formula; space group; system; functional; computed band gap [eV]; observed
MgY2SiO6; I4/m; at the lattice parameters of MgLa2SiO6; PBEsol; 3.49; -
zinc-blende GaSb; F-43m; -; PBE0; 1.46; band gap = 0.67 eV (zincblende, 300 K)